| crystal | symmetry | system | method | remark | bulk modulus [GPa] | measured |
|---|---|---|---|---|---|---|
| monoclinic ordered Bi$_2$S$_{0.5}$Se$_{2.5}$ | C2/m, No. 12 | - | PET-OMat-S (machine-learned potential) | - | 20 | - |
| tetragonal Nb$_4$CrCuB$_4$ | P4/m, No. 83 | - | PBEsol | - | 265 | - |
| Pt2AgNiSi4 | Pm | - | MACE-MPA-0 (machine-learned potential) | - | 143 | - |
| monoclinic ordered Al$_{2.5}$Ga$_{0.5}$P$_{0.5}$Sb$_{1.5}$Bi | Cm, No. 8 | - | SevenNet-0 (machine-learned potential) | - | 46 | - |
| tetragonal ordered In$_{0.4}$Ga$_{0.2}$Al$_{0.4}$As | I$\bar{4}$m2, No. 119 | - | r²SCAN | - | 68 | - |
| tetragonal Sc$_5$HfAg$_4$ | P4/mmm, No. 123 | - | PET-OMat-S (machine-learned potential) | - | 78 | - |
| tetragonal Hf$_4$Pd$_5$In | P4/mmm, No. 123 | - | r²SCAN | - | 142 | - |
| hexagonal LuLiO$_2$ | P6$_3$/mmc, No. 194 | - | MACE-MPA-0 (machine-learned potential) | - | 104 | - |
| tetragonal Ga$_4$BP$_5$ | I$\bar{4}$m2, No. 119 | - | MACE-MPA-0 (machine-learned potential) | - | 86 | - |
| orthorhombic ordered YSc$_{0.5}$In$_{0.5}$N$_2$ | Cmmm, No. 65 | - | PBEsol | - | 177 | - |
| tetragonal Ti$_2$TaMoRh$_2$ | P4mm, No. 99 | - | r²SCAN | - | 173 | - |
| monoclinic ordered MgGeP$_{1.5}$As$_{0.5}$ | C2, No. 5 | - | r²SCAN | - | 68 | - |
| orthorhombic In$_4$P$_2$NSb | Pmm2, No. 25 | - | r²SCAN | - | 68 | - |
| cubic LuMn$_6$Se$_8$ | Fm$\bar{3}$m, No. 225 | - | r²SCAN | not the ground state | 45 | - |
| tau-MnAl | P4/mmm, No. 123 | - | HSE06 | doubtful | 71 | - |
| NaLiZnSe2 | P3m1 | - | SevenNet-0+D3(BJ) (machine-learned potential) | - | 36 | - |
| orthorhombic TaNb$_2$VN$_4$ | Pmm2, No. 25 | - | PET-MAD-S 1.6 (machine-learned potential) | - | 299 | - |
| Ga3Al5N7As | R3m | - | MACE-MPA-0 (machine-learned potential) | - | 154 | - |
| triclinic NaHg$_2$GaS$_4$ | P1, No. 1 | - | PET-OMat-S (machine-learned potential) | - | 42 | - |
| monoclinic Y$_4$Pt$_4$Ga | C2/m, No. 12 | - | r²SCAN | - | 111 | - |
| rhombohedral CaNiSi$_2$ | R$\bar{3}$m, No. 166 | - | HISS | - | 92 | - |
| rhombohedral BaCu$_4$P$_2$ | R$\bar{3}$m, No. 166 | - | PET-OMat-S (machine-learned potential) | - | 86 | - |
| tetragonal ScZr$_4$TiGe$_4$ | P4/m, No. 83 | - | PBEsol | - | 129 | - |
| AlOBr | Pmmn | - | r²SCAN+D3(BJ) | - | 52 | - |
| orthorhombic ordered Sr$_{0.5}$Ca$_{1.5}$RhAgN | Fmmm, No. 69 | - | HSE12s | - | 75 | - |
| rhombohedral Hf$_2$Zr$_2$C$_3$O | R$\bar{3}$m, No. 166 | - | MACE-MPA-0 (machine-learned potential) | - | 259 | - |
| trigonal SnSb$_2$O$_6$ | P$\bar{3}$1m, No. 162 | - | MACE-MPA-0 (machine-learned potential) | - | 94 | - |
| hexagonal NbB$_2$ | - | - | PET-OMat-S (machine-learned potential) | - | 263 | - |
| cubic Cs$_2$SbF$_6$ | Fm$\bar{3}$m, No. 225 | - | r²SCAN | - | 15 | - |
| rhombohedral InSb | R3m, No. 160 | lattice fixed to that of BiSb | vdW-DF-C09 | - | 21 | unstrained InSb (zincblende, F-43m): bulk modulus = 45.6 GPa (ultrasonic) |
| rhombohedral NbMo | R$\bar{3}$m, No. 166 | - | PET-OMAD-S (machine-learned potential) | - | 199 | - |
| Ti2FePd9 | P4/mmm | - | PBEsol | - | 204 | - |